At the transition-state theory on optB88-vdW//r2SCAN+rVV10 level, the reaction N-H* + HfI4 → N-HfI3* + HI at a full inhibitor layer of acetylacetone (enol) (bound by Hacac + NH2* → C5H7O2* + NH3; 3.4 per nm²), less one molecule per cell, on amorphous Si3N4 with surface densities of 4.3 NH2 and 4.3 NH per nm² (1.16 nm² cell, gas at 10 Pa) (remark: not checked against measurements; from a constrained structure, not a true saddle; its edge-sharing tetrahedra may be unusually reactive; one patch of a glass that a learned potential made; the slab has a lower form; with estimated vibrations) shows a log10 of the site-normalised net rate (s⁻¹) at 150 °C, parallel reactions not considered of -25.7, a log10 of the site-normalised net rate (s⁻¹) at 250 °C, parallel reactions not considered of -18.6 and a log10 of the site-normalised net rate (s⁻¹) at 350 °C, parallel reactions not considered of -14.9.

At the transition-state theory on optB88-vdW//r2SCAN+rVV10 level, the reaction C4H11O3Si* + H* → C4H10 + H2O3Si* at a full inhibitor layer of butyltrihydroxysilane (bound by Si(nBu)(OH)3 + OH* → SiC4H11O3* + H2O; 3.6 per nm²) on a-Al2O3 (7.2 OH/nm²) (1.11 nm² cell) (remark: r2SCAN+rVV10 missed its lab check on layers' densities and losses; a higher saddle may lie on the way; one patch of a glass that a learned potential made; the slab has a lower form) shows a log10 of the site-normalised net rate (s⁻¹) at 150 °C, parallel reactions not considered of -9.4, a log10 of the site-normalised net rate (s⁻¹) at 250 °C, parallel reactions not considered of -5.2, a log10 of the site-normalised net rate (s⁻¹) at 350 °C, parallel reactions not considered of -2.3 and a log10 of the site-normalised net rate (s⁻¹) at 450 °C, parallel reactions not considered of -0.2.

At the transition-state theory on ωB97M-V//r2SCAN+rVV10 level, the reaction O-[C4H12NSi]* + Ru(EtCp)2 → O-Ru(EtCp)* + [C4H12NSi]EtCp (Ru(EtCp)2 = bis(ethylcyclopentadienyl)ruthenium) at a full inhibitor layer of bis(dimethylamino)dimethylsilane (bound by SiMe2(NMe2)2 + H* → SiC4H12N* + C2H7N; 0.7 per nm²) on model SiOCH: methylated a-SiO2, 2.8 Si-CH3 nm⁻², 1.4 OH nm⁻² (1.45 nm² cell, gas at 10 Pa) (remark: not checked against measurements; a higher saddle may lie on the way; from a constrained structure, not a true saddle; one patch of a glass that a learned potential made; the slab may have a lower form; with estimated vibrations) shows a log10 of the site-normalised net rate (s⁻¹) at 150 °C, parallel reactions not considered of -40.7, a log10 of the site-normalised net rate (s⁻¹) at 250 °C, parallel reactions not considered of -32.7 and a log10 of the site-normalised net rate (s⁻¹) at 350 °C, parallel reactions not considered of -27.5.

At the transition-state theory on optB88-vdW//r2SCAN+rVV10 level, the reaction [C4H9N]H* + Ru(EtCp)2 → [C4H9N]Ru(EtCp)* + EtCpH (Ru(EtCp)2 = bis(ethylcyclopentadienyl)ruthenium) at a full inhibitor layer of butylamine (bound by BuNH2 → C4H10N* + ½ H2; 2.5 per nm²) on clean ruthenium (0001) surface (1.57 nm² cell, gas at 10 Pa) (remark: not checked against measurements; an unconfirmed saddle; the product can fall back, so it assumes a further step that takes 1 s; the separated products may be too high; with estimated vibrations) shows a log10 of the site-normalised net rate (s⁻¹) at 150 °C, parallel reactions not considered of -21.7, a log10 of the site-normalised net rate (s⁻¹) at 250 °C, parallel reactions not considered of -18.4 and a log10 of the site-normalised net rate (s⁻¹) at 350 °C, parallel reactions not considered of -15.2.

At the transition-state theory on optB88-vdW//r2SCAN+rVV10 level, the reaction Hf(NMe2)4 → Hf(NMe2)3* + NMe2* (Hf(NMe2)4 = tetrakis(dimethylamido)hafnium) at a full inhibitor layer of methanethiol (bound by MeSH → CH3S* + ½ H2; 8.1 per nm²) on clean tungsten (110) surface (1.48 nm² cell, gas at 10 Pa) (remark: not checked against measurements; from a constrained structure, not a true saddle; the final products' energy is unknown; with estimated vibrations) shows a log10 of the site-normalised net rate (s⁻¹) at 150 °C, parallel reactions not considered of -59.9, a log10 of the site-normalised net rate (s⁻¹) at 250 °C, parallel reactions not considered of -49.8 and a log10 of the site-normalised net rate (s⁻¹) at 350 °C, parallel reactions not considered of -42.9.

According to transition-state theory on rev-vdW-DF2//r2SCAN+rVV10, the reaction Hf(NEtMe)4 → HfC12H32N4(H)* (in which the surface's O-H bond parts, with what it took from the surface in brackets; Hf(NEtMe)4 = tetrakis(ethylmethylamido)hafnium) at a full inhibitor layer of acetylacetone (enol) (bound by Hacac + OH* → C5H7O2* + H2O; 3.3 per nm²) on a-HfO2 (6.7 OH/nm²) (1.19 nm² cell, gas at 10 Pa) (remark: not checked against measurements; a product has no bond to the surface, and might desorb; crowded by its periodic images; one patch of a glass that a learned potential made; the product can fall back, so it assumes a further step that takes 1 s; with estimated vibrations) has a log10 of the site-normalised net rate (s⁻¹) at 150 °C, parallel reactions not considered of -29.2, a log10 of the site-normalised net rate (s⁻¹) at 250 °C, parallel reactions not considered of -27.5 and a log10 of the site-normalised net rate (s⁻¹) at 350 °C, parallel reactions not considered of -26.3.

At the transition-state theory on r2SCAN+rVV10 level, the reaction MoO2Cl2 → MoO2Cl* + Cl* at a full inhibitor layer of aniline (bound by aniline → C6H6N* + ½ H2; 4.5 per nm²), less one molecule per cell, on clean (100) surface of TiN (1.78 nm² cell, gas at 10 Pa) (remark: not checked against measurements; the product can fall back, so it assumes a further step that takes 1 s; with estimated vibrations) shows a log10 of the site-normalised net rate (s⁻¹) at 250 °C, parallel reactions not considered of -6.7, a log10 of the site-normalised net rate (s⁻¹) at 400 °C, parallel reactions not considered of -5.0 and a log10 of the site-normalised net rate (s⁻¹) at 550 °C, parallel reactions not considered of -3.9.

According to transition-state theory on optB88-vdW//r2SCAN+rVV10, the reaction InMe3 → InMe2* + Me* (InMe3 = trimethylindium) at a full inhibitor layer of butanethiol (bound by BuSH → C4H9S* + ½ H2; 5.9 per nm²) on bare Mo(110) (1.54 nm² cell, gas at 10 Pa) (remark: not checked against measurements; a higher saddle may lie on the way; from a constrained structure, not a true saddle; the inhibitors move aside, over an unknown barrier; the product can fall back, so it assumes a further step that takes 1 s; with estimated vibrations) has a log10 of the site-normalised net rate (s⁻¹) at 150 °C, parallel reactions not considered of -33.0, a log10 of the site-normalised net rate (s⁻¹) at 250 °C, parallel reactions not considered of -29.5 and a log10 of the site-normalised net rate (s⁻¹) at 350 °C, parallel reactions not considered of -27.1.